DFT results

beta-Si₃N₄, defect pair of a carbon-on-silicon substitution and a nitrogen-site vacancy (C_Si–V_N), N site, CN = 3 (Si), d_avg = 1.74 Å, M = 0 μB (q = -1), 1 μB (q = -2), metastable at q = -1
functional: DD-r2SCAN
E(-/2-) - E_VBM: 4.27 eV
E_CBM - E(-/2-): 2.68 eV

baddeleyite-type HfO₂, tantalum interstitial (Taᵢ), most stable geometry for each charge state
functional: HSE06
remark: not checked against measurements
E(+/0) - E_VBM: 4.63 eV
pressure coefficient of the energy separation from the VBM up to the (+1/0) level: -5 meV/GPa
pressure coefficient of EC − ε(+1/0): 5 meV/GPa

GaAl3P4 in P-43m, Sn on P's site, an ordered alloy
functional: DD-RSH-CAM
remark: a charge may not be stable; this method missed its lab check
E(2+/+) - E_VBM: 0.18 eV
E_CBM - E(2+/+): 2.28 eV

one extra Y atom in amorphous SiC:H containing 42% H, mean over the most stable site of each cell
functional: DD-PBE0 on r2SCAN geometries
remark: not checked against measurements; the glass is a bond-switching model; charge or spin leaves the guest in some cells
E(+/0) - E_VBM: 2.56 eV

alpha-Al₂O₃ in R3̄c, defect pair of a chlorine-on-oxygen substitution and a nitrogen-on-oxygen substitution (Cl_O–N_O), most stable geometry for each charge state
functional: r2SCAN
remark: not checked against measurements
E(2+/+) - E_VBM: 0.19 eV
pressure coefficient of the energy separation from the VBM up to the (+2/+1) level: -6 meV/GPa
pressure coefficient of EC − ε(+2/+1): 56 meV/GPa

MgZn₇Se₈ in F4̄3m, manganese interstitial (Mnᵢ), ordered phase of the alloy
functional: HSE06
remark: a lower state may be missing; less sure for a partly filled d or f shell; the host's gap may be too narrow; this method missed its lab check
E(2+/+) - E_VBM: 2.03 eV
E_CBM - E(2+/+): 0.46 eV

adsorbed Ti atom on suspended monolayer WSe₂ (2H phase) under 2% biaxial compression
functional: rev-vdW-DF2
remark: such values missed their lab check
E(2+/+) - E_VBM: -0.37 eV
E_CBM - E(2+/+): 1.92 eV
vacuum-referenced (+2/+1) charge transition level: -5.61 eV

cubic Sc₂O₃, lead-on-scandium substitution (Pb_Sc), site 8a, first coordination shell 6 × O, average site–O distance 2.12 Å
functional: r2SCAN with HSE06 band edges
remark: spin-orbit coupling matters here, and is left out; the host's gap may be too narrow; this method missed its lab check
E(+/-) - E_VBM: 2.85 eV
E_CBM - E(+/-): 2.84 eV

InAl3As4 in P-43m, Re on In's site, an ordered alloy
functional: HSE06
remark: spin-orbit coupling matters here, and is left out; less sure for a partly filled d or f shell
E(+/0) - E_VBM: 0.69 eV
E_CBM - E(+/0): 1.46 eV
E(0/-) - E_VBM: 1.77 eV
E_CBM - E(0/-): 0.38 eV

ceria (CeO₂) in Fm3̄m, nickel-on-cerium substitution (Ni_Ce)
functional: HSE06
remark: less sure for a partly filled d or f shell; r2SCAN misplaces the host's 4f levels; the host's gap may be too narrow; this method missed its lab check
E(5+/3+) - E_VBM: 1.02 eV
E_CBM - E(5+/3+): 2.61 eV
E(-/2-) - E_VBM: 2.07 eV
E_CBM - E(-/2-): 1.56 eV

zinc blende AlAs in F4̄3m, copper-on-aluminum substitution (Cu_Al), most stable geometry for each charge state
functional: HSE06
remark: the spin is unsure; not checked against measurements
E(0/-) - E_VBM: 0.49 eV
pressure coefficient of the energy separation from the VBM up to the (0/-1) level: 2 meV/GPa
pressure coefficient of EC − ε(0/-1): -23 meV/GPa

zinc blende GaAs in F4̄3m, defect pair of a selenium-on-arsenic substitution and an arsenic-site vacancy (Se_As–V_As), spin magnetic moments of 1 and 0 μB in charge states +1 and 0, respectively
functional: HSE06
remark: one charge is never the lowest (negative U)
E(+/0) - E_VBM: 0.36 eV
E_CBM - E(+/0): 0.99 eV